Computed values

According to r2SCAN+rVV10, the reaction O-H* + Sn(NMe2)4 → O-Sn(NMe2)3* + HNMe2 (first ligand exchange) on hydroxylated anatase TiO2(001) surface with a terminal OH density of 4.7 nm⁻² (1.28 nm² simulation cell) (remark: the saddle covers only a later part of the step) has a zero-point vibrational correction to E_a, from the start of the path of -0.08 eV and a ΔE_ZPE of the TS with respect to the separated reactants of 0.00 eV.
At the DFT-HSE06 level, N on O's site next to Sn on In's site in bixbyite In2O3 in Ia-3 (charge +1, spin 1/2, on the In site with 6 O at a mean 2.18 Å, about C1 symmetry, nucleus: N with 1 Sn at 2.12 Å and 3 In at 2.17 to 2.51 Å, part of the defect and with the most spin) shows an isotropic ¹⁴N hfcc of 24.4 MHz, a nitrogen-14 anisotropic hyperfine parameter (A∥ − a)/2 of 36.8 MHz, a ¹⁴N quadrupole coupling constant e²qQ/h of 5.02 MHz, a η_EFG of 0.26, a N↑ − N↓ in the atom's Voronoi cell of 0.833 electrons and a N_s↑ − N_s↓ in the atom's PAW sphere of 0.019 electrons.
According to DFT-r2SCAN, the Be_In-P_In associate in ZB InP (charge -1, Cs symmetry, local vibrational mode: the 4th highest of 13 found about its light atoms) (remark: further local modes may be missing; the cell may be too small; may lie within the host's longitudinal optical band) has an ω_harm of 353 cm⁻¹.
According to r2SCAN ΔSCF on r2SCAN+rVV10 geometries, a surface Ti atom (bonded to 5 N, and to N of the adsorbate; 0.2 Å above the adsorbate-free surface's top heavy atom) beside the adsorbed product of the step SiMe3(NHSiMe3) → SiMe3* + NHSiMe3* on bare TiN(100) (coverage 0.86 per nm²) (remark: its lab check passed, but had no case like this; the program warned about the relaxation's electronic state; the product may have lower forms) has a Ti 2p3/2 chemical shift referenced to the substrate's own Ti 2p3/2 line of 0.59 eV, a Ti 2p3/2 XPS shift due to initial-state effects, measured from the substrate's own peak of 0.58 eV and a Ti 2p3/2 XPS shift due to final-state effects, measured from the substrate's own peak of 0.01 eV.
According to PBEsol on r2SCAN geometries, Mg dissolved in orthorhombic ZrSi2 in Cmcm (element-rich limits at μ_i = μ_i(pure element) or where a vacancy formation energy reaches zero, other compounds neglected) (remark: not checked against measurements) has a Q_int (equilibrium, Zr-rich, from the most stable site) of 4.94 eV and a Q_int (equilibrium, Si-rich, from the most stable site) of 3.94 eV.
According to PBEsol ΔSCF on r2SCAN+rVV10 geometries, a C atom (in C3NiO3; bonded to O and Ni; one of 3 alike) of the adsorbed product of the step Ni(CO)4 → Ni(CO)3* + CO on α-cristobalite SiO2(101) slab with single (Q3) silanols at a coverage of 4.9 nm⁻² (surface coverage 0.61 nm⁻²) (remark: its lab check passed, but had no case like this; the product may have lower forms; less sure, as electrons probably drifted into a level that the hole pulls down) has a C 1s core ionization energy (relative to the vacuum level of the surface with no adsorbate, calibrated using one experimental peak) of 292.87 eV.
According to DD-RSH-CAM, the point defect Be_Al in Al5Y3O12 garnet (Wyckoff position 24d, coordinated by 4 O at an average distance of 1.77 Å) (remark: this method missed its lab check) has a most positive thermodynamically stable charge state of 3 e and a minimum stable charge state of -1 e.
At the DFT-HSE06 level, B on Si's site next to interstitial C in diamond cubic Si in Fd-3m (net spin 0 μB at charge +1 and 1 μB at charge 0) (remark: one vibration describes it poorly; from an extrapolated curve; such values missed their lab check) shows a mean number of phonons emitted (Huang–Rhys factor) on relaxing in charge state 0 from the charge +1 geometry of 34.
According to DFT-r2SCAN, an O atom (bonded to 1 Ga and 2 Zn at 1.79 to 2.01 Å) in a-In–Ga–Zn–O with cation ratio In:Ga:Zn = 2:3:1 (undefected host, quenched structure no. 8) (remark: such values missed their lab check; a learned potential made the glass) has a ¹⁷O quadrupolar coupling constant C_Q of 4.98 MHz and a quadrupolar asymmetry of 0.66.
At the DD-PBE0 on HSE06 geometries level, the Ga_Sn-Nb_Sn associate in rutile SnO2 in P42/mnm (charge +1, spin 1/2, about Cs symmetry, nucleus: Sn with 6 O at 2.05 to 2.09 Å, 4.72 Å from the atom with the most spin, mean of 2 alike) shows a N↑ − N↓ in the atom's Voronoi cell of 0.000 electrons.
According to r2SCAN+rVV10, an isolated slab with 6 metal-atom layers built from bulk P21/c ZrO2 in the (-111) orientation (bare, doped with 1 N for O and 1 F for O per 44 Å² cell, dopants in the second cation layer) (remark: not checked against measurements) has a nitrogen dissolution energy (HF + NH3 in, H2O out) of 1.556 eV per N and a vacuum-level step change ΔΔE_vac (doped minus undoped, dopant side minus opposite side) of 0.08 eV.
At the CCSD(T)//ωB97X-D3(BJ) level, the gas-phase dissociative ionization e⁻ + RuCpEt → RuCp⁺ + C2H5 + 2 e⁻ (remark: not checked against measurements; some of this molecule's thresholds have a large triples correction) shows an E_th (thermochemical, 0 K) of 8.95 eV.
According to r2SCAN molecular dynamics, the recoil ejection of O from the surface of β-Si3N4 (10-10) slab, initially bare and then modified by exchanging 2 N for 3 O (0.8 per nm²) (1.32 nm² slab at 0 K, outermost O with 2 bonds to substrate Si, launched at 9.445 eV along the outward normal, single run) has a vertical rise Δz of O at 5.27 fs of 0.53 Å, a vertical rise Δz of O at 11.93 fs of 1.06 Å, a vertical rise Δz of O at 21.81 fs of 1.58 Å, a vertical rise Δz of O at 33.72 fs of 2.01 Å, a vertical rise Δz of O at 53.19 fs of 2.53 Å and a vertical rise Δz of O at 75.65 fs of 3.01 Å.
According to DFT-HSE06, the point defect Ce_C in orthorhombic Si2CN4 in Aea2 (remark: this charge state isn't settled) has a closest cerium–nitrogen distance, charge state +4 of 2.49 Å, a magnitude of the Ce displacement from its lattice site for defect charge +4 of 2.29 Å, a closest cerium–nitrogen distance, charge state +3 of 2.43 Å, a magnitude of the Ce displacement from its lattice site for defect charge +3 of 2.25 Å, a closest cerium–nitrogen distance, charge state +1 of 1.88 Å and a magnitude of the Ce displacement from its lattice site for defect charge +1 of 1.72 Å.
According to optB88-vdW//rev-vdW-DF2, the reaction SiH(CH3)3* → SiH(CH3)2* + CH3* on Ru(0001) precovered with 5.9 Cl per nm² (1.02 nm² cell) (remark: the same calculation in rev-vdW-DF2 missed its lab check on clean surfaces' barriers; the barrier may be too high, as the path starts above the reactants' lowest state; only an estimate, as no saddle converged; the clean surface's value is doubtful) has a change in apparent activation energy relative to the clean surface, both measured from the gas phase of -0.53 eV.
According to rev-vdW-DF2, AlH3(ads) → AlH2(ads) + H(ads) on Al-terminated NiAl(100) has an Al-H separation at the saddle point for the dissociating bond of 2.92 Å, a ν‡ (magnitude of the imaginary frequency, fixed slab) of 488 cm⁻¹, a Bader charge on the adsorbate in the transition state (net) of -1.63 e and a zero-point energy correction to the forward activation energy of -0.06 eV.
At the DFT-r2SCAN level, the Se_As-V_As associate in CuAu-type In0.5Ga0.5As (alloy with ordered site occupancies, in the most stable geometry found along its diffusion pathway) (remark: the pair may not be bound; a rival form or path lies close; not checked against measurements) shows a trace of the relaxation volume tensor for q = +2, E_F at the VBM of -2.9 Å3 and a relaxation volume at charge +2, Fermi level at the bottom of the conduction band of 27.8 Å3.
According to LAK on r2SCAN geometries, a Ga atom (bonded to 4 O; 4.00 Å from the defect) at an O vacancy holding one H (charge +1; as H on metal; the missing O was bonded to 2 Ga and 2 Zn; nearest metals Ga at 2.2 Å, Zn at 2.4 Å, Ga at 2.4 Å, Zn at 2.6 Å and Ga at 3.5 Å) in amorphous ternary oxide containing gallium and zinc in a mole ratio of 2 to 1 (remark: such values missed their lab check; a learned potential made the glass) has a NQCC C_Q for Ga-71 of -15.1 MHz.
According to DFT-r2SCAN, cubic AlCo in Pm-3m (under uniaxial tension along [100], all other stress components relaxed) (remark: run without spin, though a magnetic state lies lower at the highest stress; past the first instability in r2SCAN) has a strain energy at 27.5% tensile strain of 289.7 meV atom⁻¹, a strain energy at 30% tensile strain of 328.2 meV atom⁻¹, a strain energy at 32.5% tensile strain of 369.4 meV atom⁻¹, a strain energy at 35% tensile strain of 413.8 meV atom⁻¹, a strain energy at 37.5% tensile strain of 461.8 meV atom⁻¹ and a strain energy at 40% tensile strain of 513.1 meV atom⁻¹.
At the G0W0@ωB97X-D3(BJ)//ωB97X-D3(BJ) level, gaseous SnCl2(OiPr) (name: dichloro(isopropoxo)tin) (remark: not checked against measurements) shows a binding energy of the occupied level numbered 1 from the HOMO, degenerate sets counted once of 9.3 eV, a binding energy of the occupied level numbered 2 from the HOMO, degenerate sets counted once of 10.6 eV, a binding energy of the occupied level numbered 3 from the HOMO, degenerate sets counted once of 10.9 eV, a binding energy of the occupied level numbered 4 from the HOMO, degenerate sets counted once of 11.4 eV, a binding energy of the occupied level numbered 5 from the HOMO, degenerate sets counted once of 11.7 eV and a binding energy of the occupied level numbered 6 from the HOMO, degenerate sets counted once of 12.0 eV.
According to DFT-r2SCAN, Zn-doped GaP (F-43m, 3.9×10²⁰ cm⁻³, 1.56% of Ga sites substituted) (neutral dopants on a regular lattice, r2SCAN cell of the dopant-free crystal, SOC off) (remark: not checked against measurements) has an E_V − E_F (undoped host with the same number of holes in jellium) of 0.137 eV.
According to r2SCAN on r2SCAN+rVV10 geometries, the reaction Si-O + H2 → Si-H + H-O of one molecule with one Si-O bond in amorphous SiO_x network with stoichiometry x = 1.75 (represented by Si40O70) (cleavage of one 1.65 Å bond selected for a low-lying TS, attacked Si coordinated to 3 O and 1 Si, departing O to 2 Si, bond angle 135° at that O) (remark: the same calculation in r2SCAN+rVV10 missed its lab check on reaction energies; the glass is a bond-switching model) has a reaction energy relative to the gas-phase molecule and the pristine glass (negative = exothermic) of 0.69 eV.
According to PBEsol on HSE06 geometries, Cd on Ga's site next to P on N's site in wurtzite GaN in P63mc (charge 0, spin 1/2, about Cs symmetry) has a total net spin on cadmium atoms of 0.09 electrons, a total net spin on gallium atoms of 0.05 electrons, a total net spin on nitrogen atoms of 0.46 electrons and a total net spin on phosphorus atoms of 0.40 electrons.
According to DD-PBE0 on HSE06 geometries, a pair made of Mg substituting for Si and vanadium substituting for Si in 4H-SiC (4H polytype, charge +1, spin 1, on the hexagonal site of Si and the quasi-cubic site of Si, about Cs symmetry, nucleus: C with 4 Si at 1.88 to 1.90 Å, 2.9 Å from the atom with the most spin, mean of 2 alike) has a ¹³C isotropic hyperfine parameter a_iso of 4.40 MHz, a ¹³C anisotropic hyperfine parameter b (A∥ = a + 2b) of 3.16 MHz and a N↑ − N↓ in the atom's Voronoi cell of 0.058 electrons.
According to harmonic transition-state theory on r2SCAN+rVV10//rev-vdW-DF2, the reaction BH3* + F* → BH2* + HF* on Mo(321) precovered with 10.8 F per nm² (1.11 nm² cell) (remark: the same calculation in rev-vdW-DF2 missed its lab check on clean surfaces' barriers; the layer rearranges into a higher form than its reference, and a lower one may exist) has a log10(k_f/s⁻¹) at 200 °C, per site at unit coverages of 1.2, a log10(k_f/s⁻¹) at 300 °C, per site at unit coverages of 3.4 and a log10(k_f/s⁻¹) at 400 °C, per site at unit coverages of 4.9.
According to DFT-r2SCAN, Cl on O's site in amorphous Ga-Zn oxide (Ga:Zn = 5:1) (charge +1, as a chloride ion, with Cl bonded to Ga at 2.25 Å, Ga at 2.28 Å) (remark: a learned potential made the glass; a lower form of another sort isn't counted) has a wavenumber of the highest harmonic normal mode of the defect in a frozen host of 342 cm⁻¹ and a net Bader charge of that chlorine atom of -0.63 e.
According to r2SCAN+rVV10, the etch step *Al + *NH2 + HF(g) + NH3(g) → *Al-F + NH3(g) + NH3(g) (HF turning NH2 into NH3, with NH3 as the proton's relay) on AlN(10-10), with one NH2 on each top Al and one H on each top N (0.93 nm² cell) (remark: not checked against measurements; a barrierless path may exist; a higher saddle may lie on the way; the saddle covers only a later part of the step; the saddle covers only part of the step) has a reverse barrier height measured from the adsorbed product state of 0.42 eV.
According to DFT-r2SCAN, h-BN-like GaN with 33.3% Gd substitution on the cation sublattice, layers constrained to be planar (pinned to the wurtzite polymorph's (0001) surface mesh, biaxial in-plane strain of -3%, cation disorder from a single Ga32Gd16N48 SQS) (remark: not checked against measurements) has a lattice parameter a of 3.311 Å and a c-axis lattice parameter of 6.040 Å.
At the optB88-vdW//rev-vdW-DF2 level, Si3H8* → SiH3SiH2* + SiH3* on I-precovered, Si-terminated Mo3Si(110) (5.9 I/nm²) (periodic surface cell of 1.35 square nanometres) (remark: the same calculation in rev-vdW-DF2 missed its lab check on clean surfaces' barriers; it may split as it lands; the layer rearranges into a higher form than its reference, and a lower one may exist; no saddle, and the path may rise further) shows an E_max(proposed path) − E(adsorbed reactant) of 1.74 eV.
According to DFT-r2SCAN, an In atom (bonded to 6 O at 2.09 to 2.60 Å) in a-In–Ga–Zn–O with cation ratio In:Ga:Zn = 1:4:1 (undefected host, quenched structure no. 4) (remark: such values missed their lab check, which had only other elements; a learned potential made the glass) has a nuclear quadrupole interaction constant C_Q(¹¹⁵In) of 241 MHz and a quadrupolar asymmetry of 0.44.
At the DD-PBE0 on r2SCAN geometries level, an interstitial Mn in p-OSG (SiCOH), CH3/Si = 2/3 (E_F − E_VBM = E_g/2) (remark: not checked against measurements; the glass is a bond-switching model; a higher charge may be more stable; no lower charge was tried) shows a q of the most stable charge state of 2 e.
At the PBEsol on r2SCAN geometries level, an extra Ni atom in amorphous TiSi2O6 (charge +2, Fermi level at mid-gap, mean over cells' lowest sites) (remark: not checked against measurements; a learned potential made the glass; the glass settled further in some cells) shows a solution energy referenced to bulk Ni of 1.60 eV and a dissolution energy with respect to a free Ni atom of -3.86 eV.